Compound	Space group	System	measured	Functional	Remark	Result
In2Cd3GeO8	Cm, monoclinic	-	-	DFT (LDA)	doubtful: the gap is so narrow that the bands may be inverted	hole eff. mass (directional harmonic avg.) 4.121 m_0
Pb5S2SeTe2	I4mm, tetragonal	-	-	MS2	-	hole eff. mass (directional harmonic avg.) 0.326 m_0
ordered Mg0.5Zn0.5Se	R-3m, rhombohedral	-	-	LAK	doubtful	hole eff. mass (directional harmonic avg.) 0.655 m_0
Sn3Ti2O10	Cmmm, orthorhombic	+3% shear deformation between [001] and [010]	-	DFT-PBE	-	hole eff. mass (directional harmonic avg.) 1.753 m_0; elastic strain energy 2.864 meV per atom; shear stress 2.632 GPa
SnSSe	-	two-dimensional structure, in-plane strain: -1.6%, biaxial	-	DFT-PBEsol	-	hole eff. mass (directional harmonic avg.) 0.316 m_0; elastic strain energy 6.292 meV per atom; average in-plane stress σ2D (+ tensile, − compressive) -1.508 N/m
AlInO3	R32, rhombohedral	(11-20) in-plane biaxial strain of -2.25%, no out-of-plane cell relaxation	-	PBE+D3(BJ)	doubtful	hole eff. mass (directional harmonic avg.) 1.299 m_0
ZnPbSSe	P3m1, trigonal	-	-	rev-vdW-DF2	-	hole eff. mass (directional harmonic avg.) 0.208 m_0
TiO2	P6422	-3% biaxial strain in the (0001) plane	unstrained TiO2 (anatase, I41/amd): hole mass 0.8 m_e	DFT-PBEsol	-	hole eff. mass (directional harmonic avg.) 1.814 m_0; elastic strain energy 7.717 meV per atom; average in-plane stress (σxx + σyy)/2 (tensile > 0) -2.023 GPa
Sc2Y3BN6	Cm, monoclinic	-	-	DFT-PBEsol	doubtful	hole eff. mass (directional harmonic avg.) 0.575 m_0
ordered CdS0.1Se0.9	Cm, monoclinic	+4.5% shear deformation between [010] and [100]	-	DFT-r2SCAN	-	hole eff. mass (directional harmonic avg.) 0.262 m_0
GeSi2N4	Cc, monoclinic	uniaxial strain ∥ [001]: -3%, transverse dimensions constant	-	PBE+D3(BJ)	doubtful	hole eff. mass (directional harmonic avg.) 1.216 m_0
GaAl2N3	P3m1	+1% uniaxial strain along [0001]	-	DFT-PBEsol	doubtful	hole eff. mass (directional harmonic avg.) 0.565 m_0
LiCuS	F-43m	-	-	r2SCAN+D3(BJ)	-	hole eff. mass (directional harmonic avg.) 0.530 m_0; polycrystalline shear modulus in the Voigt-Reuss-Hill approximation 46.90 GPa; VRH Young's modulus 117.2 GPa; C11 128.6 GPa; C12 52.59 GPa
TiHfPb2O6	P4/mmm, tetragonal	pressurized to 9 GPa	-	DFT-r2SCAN	-	hole eff. mass (directional harmonic avg.) 0.440 m_0
Cs2NaYCl6	Fm-3m	-	-	DFT (LDA)	doubtful	hole eff. mass (directional harmonic avg.) 1.706 m_0
ordered Rb0.5Li0.5F	C2/c, monoclinic	ε_[100] = -1%, uniaxial	-	DFT-PBE	doubtful	hole eff. mass (directional harmonic avg.) 8.225 m_0
ordered W0.5Mo0.5O3	Pm, monoclinic	ε_biax = +1.5% in the (001) plane	-	rVV10	doubtful	hole eff. mass (directional harmonic avg.) 1.841 m_0
ScHS2	Cmc2_1, orthorhombic	-	-	PBE+D3(BJ)	-	hole eff. mass (directional harmonic avg.) 0.534 m_0
ordered Hf0.25Zr0.75O2	Pmm2, orthorhombic	(100) in-plane biaxial strain of +2.4%, no out-of-plane cell relaxation	-	DFT-r2SCAN	doubtful	hole eff. mass (directional harmonic avg.) 1.507 m_0
MgZn2Br6	P-3m1, trigonal	-	-	WC	doubtful: it relaxed to a cell whose proportions differ from the given one's by over 8%	hole eff. mass (directional harmonic avg.) 1.146 m_0
cubic TiPbO3	Pm-3m, cubic	-	-	DFT-PBEsol	-	hole eff. mass (directional harmonic avg.) 0.410 m_0
Sn2BiPCl2	-	sheet	-	DFT-r2SCAN	-	hole eff. mass (directional harmonic avg.) 0.137 m_0
cubic pyrochlore Ta2Ca2O7	-	-	-	DFT-PBE	-	hole eff. mass (directional harmonic avg.) 1.662 m_0
H2ZrTeO6	R-3	-	-	DFT-PBE	doubtful	hole eff. mass (directional harmonic avg.) 1.135 m_0